Computed values

| compound | functional | remark | reaction threshold energy from thermochemistry at 0 K [eV] |
|---|---|---|---|
| gas-phase dissociative ionization e⁻ + CrO2HEt → Cr(O)HEt + O⁺ + 2 e⁻ | B2GP-PLYP-D3(BJ)//ωB97X-D3(BJ) | not checked against measurements; the double hybrid and the other functionals disagree; spin-contaminated | 20.39 |
| gas-phase dissociative electron attachment e⁻ + InMe(tBu) → InMe + tBu⁻ | B2GP-PLYP-D3(BJ)//ωB97X-D3(BJ) | not checked against measurements | 0.79 |